Task: estimate the ωB97X-D3(BJ) result for gaseous LaH(vinyl)2⁻ (doublet, anion of: hydridodivinyllanthanum).
Answer: La–H distance (center to ligand) 2.217 Å, La–C distance (center to ligand) 2.501 Å, angle between two La–C bonds 107 ° and C–La–H angle 110 °

Q: What does r2SCAN+rVV10 give for Ga-doped wurtzite Al₀.₈₃Sc₀.₁₇N with Ga on 8.33% of cation sites (zero stress, one Al₃₆Sc₈Ga₄N₄₈ special quasirandom structure (SQS))?
A: The average QTAIM atomic charge of Al is 2.50 e, the average QTAIM atomic charge of Ga is 1.64 e, the average QTAIM atomic charge of Sc is 1.89 e and the average QTAIM atomic charge of N is -2.32 e.

Task: estimate the PBEsol + defect scattering theory result for an aluminum atom occupying a silicon lattice site (Al_Si) in cubic NiSi₂ (Fm3̄m, No. 225) (remark: not checked against measurements; the real crystal may never be dilute in its defects).
Answer: specific residual resistivity (dilute limit) 1.68 μΩ cm per at.%

Task: estimate the transition-state theory with Eckart tunneling on ωB97M-V//ωB97X-D3(BJ) result for the vapor-phase conversion of SiHCl₃ and NH₂ into SiCl₃ and NH₃ by an abstraction mechanism.
Answer: decadic logarithm of the reaction rate constant in cm³ per molecule per second at 100 °C in the high-pressure limit -14.7, decadic logarithm of the reaction rate constant in cm³ per molecule per second at 200 °C in the high-pressure limit -14.3, decadic logarithm of the reaction rate constant in cm³ per molecule per second at 300 °C in the high-pressure limit -13.9 and decadic logarithm of the reaction rate constant in cm³ per molecule per second at 400 °C in the high-pressure limit -13.7